Computed values

Task: estimate the r2SCAN+rVV10 result for wurtzite-type GaN with magnesium substituted on 4.17% and tin on 4.17% of the cation sites (zero stress, single Ga44Mg2Sn2N48 SQS, homogeneous polarization switching via the nonpolar h-BN-like phase).
Answer: average displacement of the anions with respect to the cations 1.276 Å and Z* of an anion averaged over its travel -2.97 e

Task: estimate the r²SCAN result for an O vacancy with added 2 H near the interface of SiO2 on the polar faces of 4H-SiC (in a-SiO2 2.6 Å from interface 1, the Si-face 4H-SiC(0001)/a-SiO2 interface) (remark: one site in one model; shallow levels aren't counted; includes a wider rearrangement of the stack; its rebonding leaves an atom further out short of a bond).
Answer: stable charge state q at EF = EV (4H-SiC) 2 e and equilibrium charge state at EF = EC in 4H-SiC 0.00 e

Q: What does r2SCAN+rVV10 give for a gain peak (mostly the antisymmetric C-H stretch of CH3 bonded to Pt) in the infrared difference spectrum (after less before, reacting groups only, field normal to the surface, 20 cm-1 line width) of the step Pt(MeCp)Me3 → Pt(MeCp)Me2* + Me* on bare Ir(111) (1.0 nm² cell) (remark: such values missed their lab check in r2SCAN+rVV10; other bonds also changed, which the equation doesn't show; the product may have lower forms)?
A: The band position (harmonic approximation) is 3101 1/cm.

Task: estimate the harmonic transition-state theory on r2SCAN+rVV10//rev-vdW-DF2 result for the decomposition of surface-bound CH3CH(CH3)OH to surface-bound CH3CH(CH2)OH and H on Ru(0001) with 5.9 coadsorbed Cl atoms per nm² (surface cell area 1.02 nm²) (remark: the same calculation in rev-vdW-DF2 missed its lab check on clean surfaces' barriers; any barrier to entering the layer is left out; may be too fast, as any rise to the separated fragments isn't counted).
Answer: log₁₀ of the reaction probability per gas-surface collision at 300 °C, without blocking by the layer -0.7

Q: What does r2SCAN with semicore states give for an O atom (bonded to 2 Ga at 1.79 to 1.81 Å) in gallium zinc oxide (amorphous, 5 Ga per 1 Zn) (defect-free quenched configuration #3) (remark: such values missed their lab check; a learned potential made the glass)?
A: The ¹⁷O quadrupole coupling constant (C_Q) is -5.56 MHz.

Task: estimate the B3LYP-D4/C-PCM result for the third transition state in the aqueous cleavage of the Si-O bond of Si(OH)3-OGe(OH)3 (a cluster model of SiGe's oxide) by H3PO4 with H3O⁺ (3 further explicit waters, etchant at 1 mol/L, its parts already together, associative path; at this point: Si-O breaks).
Answer: Si-O bond distance (bond to the leaving group) 2.155 Å and magnitude of the imaginary frequency ν‡ 82 1/cm

Task: estimate the HSE06 on r2SCAN+rVV10 geometries result for polar orthorhombic (Pca21) Hf0.5Zr0.5O2 with Mg on 3.12% of the cation sites, compensating vacancies on 1.56% of the O sites and uncompensated vacancies on 1.56% of the O sites (stress-free, one quasi-random Zr16Hf15MgO62 cell, uniform polarization reversal with oxygen crossing the cation planes, through Pbcm).
Answer: calculated E_gap (at the transition state) 2.2 eV

Task: estimate the r2SCAN+rVV10 result for CF2 adsorption on the bare tetragonal-phase SrTiO3(001) slab, SrO termination (non-dissociative adsorption, θ = 0.83 nm⁻²) (remark: not checked against measurements; partly dissociated, with a bond stretched by over 18%; the real surface's reconstruction is left out; at best metastable, as a reacted form is lower in r2SCAN+rVV10).
Answer: adsorption energy (negative if bound) -3.04 eV

Q: What does PBEsol give for the band of the Ga-O stretch of OH bonded to Ga (mixed with the antisymmetric Ga-O stretch of OH bonded to two Ga; the 3rd highest in wavenumber of 3 such; 2 modes per cell) on hydroxylated β-Ga2O3(010), with 5.8 terminal OH and 5.8 bridging OH per nm² (1.4 nm² cell) (remark: not checked against measurements)?
A: The IR intensity per cell with the field normal to the surface is 6.2 km/mol.

Q: What does transition-state theory on HSE06-D3(BJ)//r2SCAN+rVV10 give for the reaction Cl* + H* → HCl(g) (recombinative desorption) at two top atoms that face each other across a trough (Si-Cl and Ge-H) on H-terminated Si(110) except at the reaction site (1.25 nm² surface cell) (remark: r2SCAN+rVV10 missed its lab check on barriers; the products lie above the transition state)?
A: The lg(k/s⁻¹) at 400 °C is -5.9, the lg(k/s⁻¹) at 600 °C is -1.3, the lg(k/s⁻¹) at 800 °C is 1.6 and the lg(k/s⁻¹) at 1000 °C is 3.6.

Task: estimate the RPBE//rev-vdW-DF2 result for the reaction MoOF4* → MoF4* + O* on Mo(110) precovered with 14.3 Al per nm² (1.12 nm² cell) (remark: an adsorbed state may be short-lived; it may split as it lands; the barrier may be far too high, as the path may not begin at the reactant's lowest pose; the barrier may be far too high, as the top wasn't joined to the reactant; no saddle, as the path falls straight to the products).
Answer: maximum energy along the proposed reaction path, relative to the adsorbed reactant 0.66 eV

Task: estimate the r²SCAN result for a substitutional Si impurity at the S site in sphalerite (ZnS) (remark: this charge state isn't settled).
Answer: net atomic charge of Si from Bader analysis, defect charge state +2 0.71 e and net atomic charge of Si from Bader analysis, defect charge state +1 -0.12 e

Task: estimate the rev-vdW-DF2 result for subsurface interstitial H under the Al-terminated NiAl(100) surface (1.5 H atoms/nm², most stable site up to 2.15 Å deep).
Answer: lowest of the three H normal-mode frequencies in a rigid host 683 1/cm, intermediate frequency among the three frozen-host vibrational modes of the hydrogen atom 713 1/cm and highest of three vibrational eigenfrequencies with only the H atom free to move 1383 1/cm

Task: estimate the r2SCAN molecular dynamics result for the recoil ejection of OH from the surface of rearranged form of amorphous HfO2 with F, then modified (added HF: 0.8 per nm²) (OH launched as a whole with 11.13 eV along the outward normal, its O having 2 bonds to surface Hf and lying 2.52 Å below the outermost atom, 1.19 nm² surface cell, T = 0 K, single trajectory) (remark: a learned potential made the glass).
Answer: instantaneous restoring force experienced by the OH moiety at time 4.75 fs 2.23 eV/Å, instantaneous restoring force experienced by the OH moiety at time 9.24 fs 3.71 eV/Å, instantaneous restoring force experienced by the OH moiety at time 15.04 fs 5.29 eV/Å, instantaneous restoring force experienced by the OH moiety at time 21.6 fs 4.11 eV/Å, instantaneous restoring force experienced by the OH moiety at time 29.87 fs 2.03 eV/Å and instantaneous restoring force experienced by the OH moiety at time 40.35 fs 1.06 eV/Å

Task: estimate the r²SCAN result for an In atom (bonded to 5 O; 3.60 Å from the defect) at an O vacancy holding one H (charge +1; as H on metal; the missing O was bonded to 3 Ga; nearest metals Ga at 1.7 Å, Ga at 1.9 Å, Ga at 2.2 Å, In at 3.2 Å and Ga at 3.7 Å) in indium gallium oxide (amorphous, 1 In per 2 Ga) (remark: not checked against measurements; a learned potential made the glass; includes a lasting rearrangement of the glass; without the cell's charged background, about 0.2 eV higher per unit of positive charge; with the core hole its sign may differ).
Answer: initial-state chemical shift of the In 1s binding energy from its mean in the defect-free film 0.38 eV and In 1s binding energy shift in the initial-state approximation, relative to the same atom without the defect 0.43 eV

Q: What does LC-ωPBE-D3(BJ)/SMD//B3LYP-D4 give for the aqueous reaction of H3PO4 with GeF3-NHGe(OH)3 (a model cluster for the oxidised surface of germanium nitride) that breaks the Ge–N bond (plus 3 explicit H2O, etchant conc. 1 M, proceeding associatively) (remark: this method missed its lab check)?
A: The Gibbs free energy barrier at 25 °C (largest rise from the reactants or any preceding minimum) is 64.8 kJ/mol and the decadic logarithm of the Eyring–Polanyi rate per bond in s⁻¹ at 25 °C with etchant at 1 mol dm⁻³ is 1.4.

Task: estimate the rev-vdW-DF2 result for the reaction Hf(MeCp)* → Hf(cyclo[C(CH2)CHCHCHCH])* + H* on Si-terminated HfSi(210) (axes b < c < a) (remark: this method missed its lab check; the barrier may be too low, as DFT didn't follow the whole path).
Answer: activation energy from the adsorbed reactant 0.71 eV

Task: estimate the r²SCAN result for an O atom (bonded to 4 In; 2.51 Å from the defect) at interstitial H (charge -1; as H on metal; nearest metals In at 1.9 Å, In at 2.0 Å, In at 2.8 Å, In at 3.3 Å and In at 3.6 Å) in amorphous In2O3 (remark: such values missed their lab check; a learned potential made the glass; usually not the lowest form at this charge).
Answer: ¹⁷O quadrupole coupling constant (C_Q) 2.86 MHz and ηQ 0.37

Q: What does r2SCAN + T-matrix and Boltzmann transport give for P in an interstitial position in aluminum nitride AlN (direction-averaged, q = +5, n_def = 1e20 cm⁻³, carrier-phonon scattering not included) (remark: this method missed its lab check on dopants that give free carriers; the defect's scattering is probably a little low; its structure depends on the supercell's size)?
A: The lattice thermal conductivity κL at 200 K is 209 W/mK, the lattice thermal conductivity κL at 400 K is 100 W/mK and the lattice thermal conductivity κL at 600 K is 71.5 W/mK.

Task: estimate the PBEsol result for the band of the N-H stretch of weakly hydrogen-bonded NH bonded to three Ga (one mode per cell) at the reacting site before the step N-H* + SiMe3(NMe2) → N-SiMe3* + HNMe2 on (10-10) surface of GaN with one NH2 group bonded to each outermost gallium and one hydrogen atom to each outermost nitrogen (cell area 1.0 nm²).
Answer: band position (harmonic approximation) 3193 1/cm

Task: estimate the rev-vdW-DF2 result for the reaction RuCl4* + AlH2* → AlH2Cl* + RuCl3* on Al/Ru-terminated RuAl(110) (remark: this method missed its lab check; further bonds break past the saddle).
Answer: reaction barrier referenced to the separately adsorbed reactants 0.81 eV

Task: estimate the G0W0@ωB97X-D3(BJ)//ωB97X-D3(BJ) result for gaseous Ta(tBu)Cl4 (name: (tert-butyl)tetrachlorotantalum) (remark: not checked against measurements).
Answer: ionisation energy of occupied level 13, counted from the highest, degenerate levels grouped 16.3 eV, ionisation energy of occupied level 14, counted from the highest, degenerate levels grouped 18.6 eV, ionisation energy of occupied level 15, counted from the highest, degenerate levels grouped 22.8 eV, ionisation energy of occupied level 16, counted from the highest, degenerate levels grouped 24.5 eV, ionisation energy of occupied level 17, counted from the highest, degenerate levels grouped 25.5 eV and ionisation energy of occupied level 18, counted from the highest, degenerate levels grouped 25.7 eV

Q: What does PBEsol at r2SCAN's lattice give for a N–Li defect pair (N_{O}–Li_{i}) in zinc oxide ZnO (charge 0, Cs symmetry, local vibrational mode: the highest of 6, shared by the defect's Li and N) (remark: its lab check passed, but had no case like this)?
A: The harmonic wavenumber ν̃ is 654 1/cm.

Task: estimate the RPBE//rev-vdW-DF2 result for the decomposition of surface-bound BH3 to surface-bound BH2 and H on Rh(211) with 10.3 coadsorbed B atoms per nm² (surface cell area 1.07 nm²) (remark: not checked against measurements).
Answer: reaction energy relative to isolated adsorbed species, without coadsorbate interactions -0.43 eV